| formula | symmetry | case | theory | remark | result |
|---|---|---|---|---|---|
| Al$_{3}$CoTa$_{2}$ | R$\bar{3}$m | - | r2SCAN | - | elongation of the equilibrium shape 1.16; flatness of the equilibrium shape 1; share of the equilibrium shape on its main form of face 24 %; mean surface energy of the equilibrium shape 2.383 J/m²; formation energy of a 5 nm particle -0.162 eV per atom; sphericity of the equilibrium shape 0.97 |
| (0001)-oriented RhPrBr surface | P$\bar{3}$m1 | - | r2SCAN+rVV10 | - | work function 4.7 eV |
| Hf$_{6}$ScN$_{8}$ | Fm$\bar{3}$m | He interstitial defect | r2SCAN | - | binding energy of one added He atom -0.79 eV; volume that one added He atom takes up 1.5 Å³; change of the cell's net moment with one He atom added 0.00 μB |
| 2H-lanthanum dibromide | - | - | HSE06 | - | calculated band gap 1.2 eV |
| MgSr$_{3}$Ge$_{2}$O$_{8}$ | C2/c | - | r2SCAN | - | volume 14 Å³ per atom |
| BeZn$_{7}$Hg$_{8}$S$_{16}$ | P1 | - | r2SCANh | - | volume 22 Å³ per atom |
| BiMg$_{2}$N | Cmcm | - | r2SCAN | - | volume 19 Å³ per atom |
| melilite-type ZnBa$_{2}$Ge$_{2}$O$_{7}$ | - | - | r2SCAN+rVV10 | - | formation energy -2.4 eV per atom |
| SnFeSbO$_{6}$ | P$\bar{3}$1c | - | HSE06 | - | formation energy -1.5 eV per atom |
| ZrWO5 | C2/c | - | r2SCAN | - | depth of the self-trapped hole's level 2.19 eV; hole self-trapping energy 0.78 eV |
| InLuO$_{3}$ | P6$_{3}$cm | - | r2SCAN+rVV10 | - | bulk modulus 170 GPa |
| Zr2GeN | P63/mmc | dilute Ti solute | r2SCAN | - | heat of solution of Ti -1.40 eV; heat of solution of Ti at saturation 0.20 eV; change of volume by one atom of Ti -7.0 Å³ |
| V$_{3}$Ti$_{3}$C | Fd$\bar{3}$m | - | r2SCAN | - | density 5.33 g/cm³; energy above competing phases 115 meV/atom; cohesive energy 5.32 eV/atom; states at Fermi level 0.98 per eV per atom |
| (20$\bar{2}$3)-oriented scandium monotelluride surface | P6$_{3}$/mmc | - | r2SCAN+rVV10 | perhaps lowered by a distortion | surface energy 0.9 J/m² |
| Ru$_{5}$CoSc$_{6}$ | Immm | - | r2SCAN | - | density 7.12 g/cm³; energy above competing phases 6 meV/atom; cohesive energy 5.55 eV/atom; states at Fermi level 0.64 per eV per atom |
| PbGe$_{3}$S$_{4}$ | Pm | neutral vacant S site, under sulfur-rich conditions | r2SCAN | - | formation energy 2.1 eV |
| chalcopyrite MgSnAs2 | I-42d | (110) surface | RPBE | - | adsorption energy of C by RPBE 3.78 eV |
| (10$\bar{1}$1)-oriented pyrite-type Ir$_{3}$Te$_{8}$ surface | R$\bar{3}$ | - | RPBE | - | adsorption energy of OH by RPBE 0.52 eV; adsorption energy of OOH by RPBE 3.73 eV; adsorption energy of OH less that of OOH by RPBE -3.207 eV |
| (1 1 0)-oriented PtRe$_{2}$Ti$_{3}$ surface | P4/mmm | - | r2SCAN | - | surface energy 2.7 J/m² |
| (21$\bar{3}$1)-oriented Eu$_{3}$Ge$_{5}$ surface | P$\bar{6}$2m | - | r2SCAN | - | surface energy 0.8 J/m² |
| (1 3 1)-oriented Ta$_{5}$TiC$_{6}$ surface | C2/m | - | the study of adsorption in HSE06 (starting from r2SCAN's structures) | - | adsorption energy of O by HSE06 -0.027 eV |
| SrLi$_{4}$N$_{2}$ | I4$_{1}$/amd | - | r2SCAN | - | formation energy -0.5 eV per atom |
| AgBa$_{3}$N | P6$_{3}$/mmc | - | r2SCAN | - | formation energy -0.4 eV per atom |
| (11$\bar{2}$0)-oriented ordered Cd$_{0.25}$Zn$_{0.75}$O surface | P3m1 | - | r2SCAN | - | ionization potential 5.9 eV |